First-principles data

When a Ga atom (bonded to 4 O at 1.82 to 1.90 Å) in amorphous InGaZnO4 of low density (5.53 g/cm³) (defect-free, quenched sample 6) is calculated with LAK on r2SCAN geometries (remark: such values missed their lab check; a learned potential made the glass), the ⁷¹Ga quadrupole coupling constant (C_Q) is 21.4 MHz.

We ran HSE06 on r2SCAN geometries on a Ga atom (bonded to 5 O; 2.50 Å from the defect) at interstitial H (charge -1; as a hydroxyl; nearest metals Ga at 2.5 Å, Ga at 2.5 Å, Ga at 2.7 Å, Ga at 3.0 Å and Ga at 3.1 Å) in amorphous indium gallium oxide with an atomic In:Ga ratio of 1:5 (remark: such values missed their lab check; a learned potential made the glass; metals trap two of the electrons, and in HSE06 such forms are almost never as stable as charge +1; includes a lasting rearrangement of the glass) and found that its ⁷¹Ga quadrupole coupling constant (C_Q) is 19.3 MHz.

We ran LAK on r2SCAN geometries on a Ga atom (bonded to 4 O; 3.97 Å from the defect) at an O vacancy (charge +2; the missing O was bonded to 4 Ga; nearest metals Ga at 2.1 Å, Ga at 2.1 Å, Ga at 2.1 Å, Ga at 2.2 Å and Ga at 3.3 Å) in amorphous In-Ga oxide (In:Ga = 1:2) (remark: such values missed their lab check; a learned potential made the glass) and found that its ⁷¹Ga quadrupole coupling constant (C_Q) is -11.8 MHz.

When a Ga atom (bonded to 4 O; 3.98 Å from the defect) at interstitial H (charge -1; as H on metal; nearest metals In at 1.9 Å, In at 2.0 Å, Ga at 2.6 Å, Ga at 3.1 Å and In at 3.1 Å) in a-In–Ga–Zn–O with cation ratio In:Ga:Zn = 2:2:1 is calculated with HSE06 on r2SCAN geometries (remark: such values missed their lab check; a learned potential made the glass; usually not the lowest form at this charge), the ⁷¹Ga quadrupole coupling constant (C_Q) is -13.5 MHz.